Computed values

## methylated amorphous SiO2 (a model of SiOCH), with 2.8 Si-CH3 and 1.4 OH per nm², reaction [C2H3O2]* + Ru(chd)(CO)3 → [C2H3O2]Ru(chd)(CO)2* + CO (Ru(chd)(CO)3 = tricarbonyl(1,3-cyclohexadiene)ruthenium) at a full inhibitor layer of acetic acid (bound by AcOH + OH* → C2H3O2* + H2O; 0.7 per nm²), 1.45 nm² cell, gas at 10 Pa
transition-state theory on rev-vdW-DF2//r2SCAN+rVV10 results
remark: not checked against measurements; an unconfirmed saddle; one patch of a glass that a learned potential made; the slab may have a lower form; with estimated vibrations
log10 of the rate constant of the reaction from the adsorbed state in s⁻¹ (250 °C): -4.2

## amorphous HfO2 with 6.7 OH/nm², reaction [C2H5O]* + Hf(NMe2)4 → NMe2* + [C2H5O]Hf(NMe2)3 (Hf(NMe2)4 = tetrakis(dimethylamido)hafnium) at a full inhibitor layer of ethanol (bound by EtOH + OH* → C2H5O* + H2O; 5.9 per nm²), less one molecule per cell,, at a gas pressure of 10 Pa, in a 1.19 nm² simulation cell
transition-state theory on optB88-vdW//r2SCAN+rVV10 results
remark: not checked against measurements; a higher saddle may lie on the way; an unconfirmed saddle; one patch of a glass that a learned potential made; with estimated vibrations
log10 of the rate constant of the reaction from the adsorbed state in s⁻¹ (250 °C): -15.5

## model native oxide of Cu: Cu2O(100), bridging OH coverage 5.6 per nm², reaction O-H* + RuCp2 → O-Ru(C5H5)* + CpH (RuCp2 = bis(cyclopentadienyl)ruthenium), at a gas pressure of 10 Pa, in a 1.43 nm² simulation cell
transition-state theory on rev-vdW-DF2//r2SCAN+rVV10 results
remark: this method missed its lab check on sticking probabilities; with estimated vibrations
log10 of the rate constant of the reaction from the adsorbed state in s⁻¹ (250 °C): -5.5

## amorphous Si3N4 with surface densities of 4.3 NH2 and 4.3 NH per nm², reaction N-H* + SiH3(NSi2H6) → N-SiH3* + disilazane, at a gas pressure of 10 Pa, in a 1.16 nm² simulation cell
transition-state theory on optB88-vdW//r2SCAN+rVV10 results
remark: r2SCAN+rVV10 missed its lab check on sticking probabilities; its edge-sharing tetrahedra may be unusually reactive; one patch of a glass that a learned potential made; the slab has a lower form; with estimated vibrations
log10 of the rate constant of the reaction from the adsorbed state in s⁻¹ (250 °C): 2.9

## a-Al2O3 surface terminated by OH (7.2 nm⁻²), with Ru(dmbd)(CO)2 chemisorbed through loss of CO from Ru(dmbd)(CO)3, reaction Ru(dmbd)(CO)2* + H2 → RuH(CO)2(dmbd·H)*, at a gas pressure of 10 Pa, in a 1.11 nm² simulation cell
transition-state theory on rev-vdW-DF2//r2SCAN+rVV10 results
remark: not checked against measurements; a higher saddle may lie on the way; an unconfirmed saddle; from a constrained structure, not a true saddle; one patch of a glass that a learned potential made; the slab has a lower form
log10 of the rate constant of the reaction from the adsorbed state in s⁻¹ (250 °C): 0.4

## amorphous TiO2 with 4.1 OH/nm², reaction O-H* + MoCl5 → O-MoCl4* + HCl at a full inhibitor layer of aniline (bound by aniline + OH* → C6H6N* + H2O; 2.7 per nm²), less one molecule per cell,, at a gas pressure of 10 Pa, in a 1.46 nm² simulation cell
transition-state theory on rev-vdW-DF2//r2SCAN+rVV10 results
remark: not checked against measurements; from a constrained structure, not a true saddle; its electronic state is in doubt; one patch of a glass that a learned potential made; the products lie above the transition state; with estimated vibrations
log10 of the rate constant of the reaction from the adsorbed state in s⁻¹ (400 °C): 7.2

## clean molybdenum (110) surface, reaction MoO2Br2 → MoOBr2* + O*, at a gas pressure of 10 Pa, in a 1.12 nm² simulation cell
transition-state theory on rev-vdW-DF2//r2SCAN+rVV10 results
remark: this method missed its lab check on sticking probabilities; a higher saddle may lie on the way; a structure isn't fully relaxed; an unconfirmed saddle; the adsorbed molecule has a nearly broken bond; with estimated vibrations
log10 of the rate constant of the reaction from the adsorbed state in s⁻¹ (250 °C): 11.5

## bare Cu(111), reaction Hf(NMe2)4 → C8H23HfN4* + H* (by C-H scission; Hf(NMe2)4 = tetrakis(dimethylamido)hafnium) at a full inhibitor layer of butanethiol (bound by BuSH → C4H9S* + ½ H2; 6.1 per nm²), 1.48 nm² cell, gas at 10 Pa
transition-state theory on optB88-vdW//r2SCAN+rVV10 results
remark: not checked against measurements; a surface atom is drawn up, over an unknown barrier; from a constrained structure, not a true saddle; with estimated vibrations
log10 of the rate constant of the reaction from the adsorbed state in s⁻¹ (250 °C): -25.4

## clean ruthenium (0001) surface, reaction C5HF6O2* + H2 → Hhfac + H* at a full inhibitor layer of hexafluoroacetylacetone (enol) (bound by Hhfac → C5HO2F6* + ½ H2; 2.5 per nm²), at a gas pressure of 10 Pa, in a 1.57 nm² simulation cell
transition-state theory on optB88-vdW//r2SCAN+rVV10 results
remark: r2SCAN+rVV10 missed its lab check on layers' densities and losses; the adsorbed molecule has a nearly broken bond; with estimated vibrations
log10 of the rate constant of the reaction from the adsorbed state in s⁻¹ (250 °C): 8.2

## clean TiN(100), reaction acetone → C3H6O* (in which its C bonds to the surface's N), at a gas pressure of 10 Pa, in a 1.16 nm² simulation cell
transition-state theory on optB88-vdW//r2SCAN+rVV10 results
remark: r2SCAN+rVV10 missed its lab check on sticking probabilities; with estimated vibrations
log10 of the rate constant of the reaction from the adsorbed state in s⁻¹ (250 °C): 8.2

## hydroxylated m-ZrO2(-111) with 4.5 × 10¹⁴ bridging OH/cm², reaction O-H* + Zr(NMe2)4 → O-Zr(NMe2)3* + HNMe2 (Zr(NMe2)4 = tetrakis(dimethylamido)zirconium) at a full inhibitor layer of bis(dimethylamino)dimethylsilane (bound by SiMe2(NMe2)2 + H* → SiC4H12N* + C2H7N; 2.3 per nm²), at a gas pressure of 10 Pa, in a 1.33 nm² simulation cell
transition-state theory on HSE06-D3(BJ)//r2SCAN+rVV10 results
remark: not checked against measurements; from a constrained structure, not a true saddle; the reference layer relaxed to a lower form; with estimated vibrations
log10 of the rate constant of the reaction from the adsorbed state in s⁻¹ (250 °C): -44.1

## amorphous Si2N2O with 1.7 NH2, 3.4 OH and 3.4 NH per nm², reaction Hf(NMe2)4 → HfC8H24N4(H)* (in which the surface's O-H bond parts, with what it took from the surface in brackets; Hf(NMe2)4 = tetrakis(dimethylamido)hafnium), 1.18 nm² cell, gas at 10 Pa
transition-state theory on HSE06-D3(BJ)//r2SCAN+rVV10 results
remark: r2SCAN+rVV10 missed its lab check on sticking probabilities; crowded by its periodic images; from a constrained structure, not a true saddle; its edge-sharing tetrahedra may be unusually reactive; one patch of a glass that a learned potential made; the adsorbed molecule has a nearly broken bond; the slab has a lower form; with estimated vibrations
log10 of the rate constant of the reaction from the adsorbed state in s⁻¹ (250 °C): 11.0